Simulation summary

SbTeBr (P3m1), sheet, 3 layers by DFT (LDA) (remark: doubtful) => CBM depth below vacuum 6.2 eV
ThNAt (P4/nmm, no. 129), 2D sheet, 1-layer by HSE06+D3(BJ) => CBM depth below vacuum 2.5 eV
Ac<sub>2</sub>SiBr<sub>2</sub> (P-3m1, no. 164), 2D sheet, 1-layer by HSE06+D3(BJ) => CBM depth below vacuum 4.0 eV
NiWO4 (P2/c), (110) surface, 10.6 Å film by DFT (r2SCAN) (remark: not the ground state) => CBM depth below vacuum 6.2 eV
lead hafnium oxide (R-3, no. 148), (11-20)-oriented surface, 11.0 Å slab by DFT-PBEsol => CBM depth below vacuum 2.7 eV
GaAlNAs (P222<sub>1</sub>, no. 17), (110)-oriented surface, 7.1 Å slab by hybrid DFT (HSE06) => CBM depth below vacuum 3.9 eV
FrNa2Bi, (010) film, about 8 Å thick (on the ordered crystal's own axes), with Li for the outermost Na by DFT-PBEsol => CBM depth below vacuum 2.8 eV
ZrBrCl (P2<sub>1</sub>/m, no. 11), 2D sheet, 1-layer by HSE03 => CBM depth below vacuum 3.9 eV
Tl<sub>2</sub>HgBr<sub>4</sub> (C2/m, no. 12), (001)-oriented surface, 7.7 Å slab by DFT (r2SCAN) => CBM depth below vacuum 3.2 eV
AgZn<sub>2</sub>GaO<sub>4</sub> (I-42m, no. 121), (100)-oriented surface, 9.6 Å slab by DFT-PBEsol => CBM depth below vacuum 6.2 eV
Ca<sub>2</sub>AgAuAs<sub>2</sub> (P-6m2, no. 187), (11-20)-oriented surface, 6.6 Å slab by MS0 => CBM depth below vacuum 4.2 eV
MgLa<sub>2</sub>SnO<sub>6</sub> (R-3, no. 148), (11-20)-oriented surface, 8.5 Å slab by hybrid DFT (HSE06) => CBM depth below vacuum 2.6 eV
WMoS<sub>3</sub>Se, neutral S vacancy (site 3 of 3) in a sheet, calculated in a cell of 36 atoms by hybrid DFT (HSE06) (remark: doubtful) => CBM depth below vacuum 4.5 eV
Mg2Cd2S3Se (Cm), (010) surface, 6.2 Å film by DFT-PBEsol => CBM depth below vacuum 3.6 eV
Cs<sub>5</sub>AuAs<sub>2</sub> (R-3m, no. 166), (11-20)-oriented surface, 9.2 Å slab by HSE12 => CBM depth below vacuum 1.7 eV
Sn<sub>5</sub>GeS<sub>6</sub>, 2D sheet by PBE0@PBE (remark: doubtful) => CBM depth below vacuum 2.5 eV
Mg<sub>6</sub>S<sub>5</sub>Se (C2/m, no. 12), (010)-oriented surface, 5.5 Å slab by SCAN+rVV10 => CBM depth below vacuum 3.7 eV
In4NP2As (Cm), (010) surface, 4.0 Å film by r2SCAN+rVV10 => CBM depth below vacuum 3.7 eV
AlBiS2 (R-3m), (11-20) surface, 7.0 Å film by DFT-PBEsol => CBM depth below vacuum 4.3 eV
RbC (Pnma, no. 62), (010)-oriented surface, 9.4 Å slab by DFT (r2SCAN) => CBM depth below vacuum 0.4 eV
ordered Hf<sub>0.5</sub>Zr<sub>0.5</sub>S<sub>2</sub> (C2/c, no. 15), 2D sheet, 1-layer by r2SCAN+D3(BJ)+SOC => CBM depth below vacuum 5.2 eV
InMnI<sub>3</sub> (C2/m, no. 12), (110)-oriented surface, 8.5 Å slab by DFT (r2SCAN) (remark: not the ground state) => CBM depth below vacuum 4.0 eV
Y<sub>3</sub>Sc<sub>2</sub>InN<sub>6</sub> (Cmmm, no. 65), (010)-oriented surface, 21.3 Å slab by GAM => CBM depth below vacuum 3.1 eV
gallium monoarsenide (P4<sub>2</sub>/mnm, no. 136), (100)-oriented surface, 17.3 Å slab by PBEsol+D3(BJ) => CBM depth below vacuum 4.2 eV [expt.: GaAs (F-43m): electron affinity = 4 eV (single crystal, (100) face, photoemission yield spectroscopy)]